DFT results

pristine tantalum (110) substrate, surface Ta atom (bonded to 10 Ta, and to 2 Cl and Mo of the adsorbate; 0.2 Å above the adsorbate-free surface's top heavy atom; one of 2 alike) beside reacted MoCl5 (split into Mo (on Ta) and 5 × Cl (on Ta)), adsorbed at an areal density of 0.81/nm²
functional: r2SCAN ΔSCF on r2SCAN+rVV10 geometries
remark: its lab check passed, but had no case like this; other products may be lower
binding energy of the Ta 4f7/2 photoemission line (zero at the Fermi level, calibrated using one measured line): 22.41 eV
Ta 4f7/2 CLS relative to the substrate component: 0.84 eV
initial-state component of the Ta 4f7/2 binding energy shift with respect to the substrate line: 0.92 eV
final-state contribution to the Ta 4f7/2 core-level shift relative to the substrate peak: -0.08 eV